Calculated properties

YNiSi (space group I41md) | TM | density of states N(E) averaged over approximately E_F ± 0.4 eV 0.715 states/eV per atom
WTiSi3C5 (space group P3m1), N_C (next to 1 Si and 3 Ti), 1-in-20 replacement | rev-vdW-DF2 (remark: doubtful: the cells may differ in a second way, such as a distortion that only some of them made, so their differences needn't come from the stated change) | density of states N(E) averaged over approximately E_F ± 0.4 eV 0.297 states/eV per atom
Ga4NP2Sb (space group P3m1) | MS-PBEl | density of states N(E) averaged over approximately E_F ± 0.4 eV 0.108 states/eV per atom
TiAg4 (space group C2/m), W_Ti, 1-in-6 replacement | optB88-vdW | density of states N(E) averaged over approximately E_F ± 0.4 eV 0.845 states/eV per atom
MgZnGaAl2 (space group I4mm), Pb_Mg, 1-in-5 replacement | mBEEF | density of states N(E) averaged over approximately E_F ± 0.4 eV 0.246 states/eV per atom
Ba8Pt2Pd3 (space group C2/m), neutral Pd vacancy (site 1 of 2), 26-atom cell | r2SCAN+SOC | density of states N(E) averaged over approximately E_F ± 0.4 eV 0.577 states/eV per atom
Mg3YRhNi7 (space group Cm), Ca_Mg (next to 1 Mg, 9 Ni, 3 Rh and 3 Y), 1-in-9 replacement | AM05 | density of states N(E) averaged over approximately E_F ± 0.4 eV 0.930 states/eV per atom
SrRu2IrGa4 (space group R-3m), neutral Sr_i, 32-atom supercell | DFT-HSE06 | density of states N(E) averaged over approximately E_F ± 0.4 eV 0.385 states/eV per atom
LaHfP2 (space group R-3m) | DFT-PBEsol | density of states N(E) averaged over approximately E_F ± 0.4 eV 0.352 states/eV per atom
Sc4PtIn3 (space group P4/mmm), neutral V_Sc (12-fold site), 32-atom supercell | DFT-HSE06 | density of states N(E) averaged over approximately E_F ± 0.4 eV 0.520 states/eV per atom
ZrPt3Se5Te3 (space group P3m1), S substituting for Se (site 5 of 5), 1 in 15 | DFT-HSE06 | density of states N(E) averaged over approximately E_F ± 0.4 eV 0.256 states/eV per atom
ZrTi3V2Si6 (space group Pm) | rMS-RPBEl | density of states N(E) averaged over approximately E_F ± 0.4 eV 0.621 states/eV per atom
Ti4AlGeC2 (space group P-6m2), As_Ge, 1-in-4 replacement | DFT-r2SCAN | density of states N(E) averaged over approximately E_F ± 0.4 eV 0.392 states/eV per atom
BaPtPd2Ga4 (space group R-3m) | DFT-HSE06 | density of states N(E) averaged over approximately E_F ± 0.4 eV 0.308 states/eV per atom
ordered Sn0.4Ge0.6 (space group C2), Bi_Sn (next to 2 Ge and 2 Sn), 1-in-12 replacement | SOGGA | density of states N(E) averaged over approximately E_F ± 0.4 eV 0.159 states/eV per atom
Rh3Cu5 (space group R-3m), neutral V_Rh, 32-atom supercell | DFT-HSE06 | density of states N(E) averaged over approximately E_F ± 0.4 eV 0.559 states/eV per atom
rhombohedral LaCuO3, Na_La, 1-in-8 replacement | DFT-r2SCAN | density of states N(E) averaged over approximately E_F ± 0.4 eV 0.245 states/eV per atom
Y6GaBi2 (space group P31m) | TM | density of states N(E) averaged over approximately E_F ± 0.4 eV 1.346 states/eV per atom
elpasolite Rb2NaTiF6 | r2SCAN+D3(BJ) (remark: doubtful: the cell's symmetry or starting geometry may have kept it from a lower structure) | density of states N(E) averaged over approximately E_F ± 0.4 eV 0.420 states/eV per atom
Ru2Ni3PtAl6 (space group P4/mmm) | r2SCAN+SOC | density of states N(E) averaged over approximately E_F ± 0.4 eV 0.357 states/eV per atom
W2MoAl (space group Ama2) | DFT (LDA) | density of states N(E) averaged over approximately E_F ± 0.4 eV 0.401 states/eV per atom
ordered BaIn3.5Al0.5 (space group P-4m2) | DFT-PBEsol | density of states N(E) averaged over approximately E_F ± 0.4 eV 0.307 states/eV per atom
Zr5Pb3 (space group P63/mcm), Hf substituting for Zr (8-fold site), 5% Hf | BEEF-vdW | density of states N(E) averaged over approximately E_F ± 0.4 eV 0.730 states/eV per atom
Ti2WCr3 (space group P4/mmm) | BEEF-vdW | density of states N(E) averaged over approximately E_F ± 0.4 eV 1.268 states/eV per atom | electron spin polarization in an energy window around E_F -17.40 % | highest spin magnetic moment among all atomic sites 1.416 Bohr magnetons
Pt4Cu3Sn (space group I4/mmm) | optB88-vdW | density of states N(E) averaged over approximately E_F ± 0.4 eV 0.359 states/eV per atom
Sn4GeSi7 (space group P1), Ga_Sn (site 2 of 4), 1-in-12 replacement | DFT-r2SCAN | density of states N(E) averaged over approximately E_F ± 0.4 eV 0.061 states/eV per atom
Ta2GaC MAX phase, La_Ta, 1-in-16 replacement | v2-sregTM | density of states N(E) averaged over approximately E_F ± 0.4 eV 0.370 states/eV per atom
Nb5Ge2Sb (space group Fmmm), As substituting for Sb, 1 in 4 | r2SCAN+SOC | density of states N(E) averaged over approximately E_F ± 0.4 eV 0.527 states/eV per atom
A15 Ti3Ir, Al_Ti, 1-in-24 replacement | DFT (LDA) | density of states N(E) averaged over approximately E_F ± 0.4 eV 1.300 states/eV per atom
HfTa5C6 (space group P-3m1), neutral V_Ta (site 2 of 3), 48-atom supercell | HSE03 | density of states N(E) averaged over approximately E_F ± 0.4 eV 0.245 states/eV per atom
TiCuAl (space group I4mm), neutral V_Cu, 27-atom supercell | HISS | density of states N(E) averaged over approximately E_F ± 0.4 eV 0.471 states/eV per atom
Ti6Ga2N (space group P4/mmm), Hg_Ga, 1-in-8 replacement | HISS | density of states N(E) averaged over approximately E_F ± 0.4 eV 0.589 states/eV per atom